Compound & Space group & Functional & Volume [Å³/atom] \\
\hline
BaMgGa & Pnma & DFT (r2SCAN) & 30 \\